* PdSbV6 in Pm-3: PBEsol (remark: doubtful: two programs disagree under PBEsol) D(E) averaged from about 0.2 eV below to about 0.2 eV above E_F 1.700 states/eV per atom
* AgAsY in P-6m2, cell parameters taken from YPdAs: optB88-vdW D(E) averaged from about 0.2 eV below to about 0.2 eV above E_F 0.562 states/eV per atom, mean Fermi velocity ⟨v_F⟩ 4.372 10⁵ m/s
* Zr3Rh2In3 in P-62m: WC D(E) averaged from about 0.2 eV below to about 0.2 eV above E_F 0.463 states/eV per atom
* NbMo2Si6 in C222, +2% biaxial strain in the (001) plane: PBEsol D(E) averaged from about 0.2 eV below to about 0.2 eV above E_F 0.280 states/eV per atom, E_strain 14.13 meV per atom, average of the two in-plane principal stresses (tension taken as positive) 7.928 GPa
* AlCaHfIr2 in I-4m2: WC D(E) averaged from about 0.2 eV below to about 0.2 eV above E_F 0.494 states/eV per atom
* Al2AuTi3 in P4/mmm, cell parameters taken from Ti3CuAl2: HSE06 D(E) averaged from about 0.2 eV below to about 0.2 eV above E_F 0.638 states/eV per atom
* zinc-blende MnN: SOGGA D(E) averaged from about 0.2 eV below to about 0.2 eV above E_F 0.584 states/eV per atom, mean Fermi velocity ⟨v_F⟩ 1.436 10⁵ m/s
* MnNb5 in Cmmm: r2SCAN D(E) averaged from about 0.2 eV below to about 0.2 eV above E_F 0.945 states/eV per atom
* AuInSn2 in P4/mmm: PBEsol (remark: doubtful) D(E) averaged from about 0.2 eV below to about 0.2 eV above E_F 0.441 states/eV per atom, mean Fermi velocity ⟨v_F⟩ 8.236 10⁵ m/s
* AgPdZn3 in C2/c: HSE06 D(E) averaged from about 0.2 eV below to about 0.2 eV above E_F 0.238 states/eV per atom
* Ga2AlBSb4 in P3m1, +2% biaxial strain in the (0001) plane: r2SCAN+SOC D(E) averaged from about 0.2 eV below to about 0.2 eV above E_F 0.040 states/eV per atom, E_strain 8.590 meV per atom, average of the two in-plane principal stresses (tension taken as positive) 2.511 GPa
* NbRu7 in Cmm2: PBEsol D(E) averaged from about 0.2 eV below to about 0.2 eV above E_F 0.874 states/eV per atom, Hill shear modulus 180.9 GPa, Young's modulus E in the Hill approximation 456.5 GPa, Poisson's ratio (Voigt–Reuss–Hill average) 0.262, longitudinal sound speed in the polycrystalline material 6.821 km/s, aggregate shear-wave velocity V_S 3.875 km/s
* C15 Laves phase TaV2, -1% uniaxial strain parallel to [110]: HSE06 D(E) averaged from about 0.2 eV below to about 0.2 eV above E_F 1.192 states/eV per atom, uniaxial tensile stress (negative in compression) -0.018 GPa
* VW in Fd-3m, +1.5% biaxial (111) strain at constant perpendicular cell length: MS-PBEl D(E) averaged from about 0.2 eV below to about 0.2 eV above E_F 0.959 states/eV per atom, mean Fermi velocity ⟨v_F⟩ 4.870 10⁵ m/s
* Ag2RhSc in I4/mmm: LDA D(E) averaged from about 0.2 eV below to about 0.2 eV above E_F 0.355 states/eV per atom, mean Fermi velocity ⟨v_F⟩ 4.812 10⁵ m/s
* Ni3ZnC in Pm-3m: optB88-vdW D(E) averaged from about 0.2 eV below to about 0.2 eV above E_F 0.959 states/eV per atom
* Li3Zn in Fm-3m: rMS-RPBEl D(E) averaged from about 0.2 eV below to about 0.2 eV above E_F 0.464 states/eV per atom, mean Fermi velocity ⟨v_F⟩ 7.441 10⁵ m/s
* MoPdZr2 in P4/mmm: WC D(E) averaged from about 0.2 eV below to about 0.2 eV above E_F 0.674 states/eV per atom, mean Fermi velocity ⟨v_F⟩ 3.758 10⁵ m/s
* V5Ir in Cmmm: optPBE-vdW D(E) averaged from about 0.2 eV below to about 0.2 eV above E_F 0.686 states/eV per atom
* Ir4Mg3Zr in P4/mmm: BEEF-vdW D(E) averaged from about 0.2 eV below to about 0.2 eV above E_F 0.364 states/eV per atom
* CuGaMg in I4mm, cell parameters taken from MgPdGa: r2SCAN D(E) averaged from about 0.2 eV below to about 0.2 eV above E_F 0.328 states/eV per atom, mean Fermi velocity ⟨v_F⟩ 9.509 10⁵ m/s, orientationally averaged unscreened plasma frequency 7.992 eV, ab-plane unscreened plasma frequency 8.518 eV, Drude plasma energy ħω_p along the c axis 6.820 eV, orientation-averaged ρλ product 9.119 10⁻¹⁶ Ω m²
* Cr3FeMo2 in R-3m, at 8 GPa: r2SCAN D(E) averaged from about 0.2 eV below to about 0.2 eV above E_F 1.310 states/eV per atom
* CuIrSc2 in Fm-3m, +2.4% biaxial (110) strain at constant perpendicular cell length: HSE06 D(E) averaged from about 0.2 eV below to about 0.2 eV above E_F 0.469 states/eV per atom, mean Fermi velocity ⟨v_F⟩ 5.558 10⁵ m/s, E_strain 16.97 meV per atom, average of the two in-plane principal stresses (tension taken as positive) 6.288 GPa
* Si3C in Pmn21: MS-B86bl D(E) averaged from about 0.2 eV below to about 0.2 eV above E_F 0.065 states/eV per atom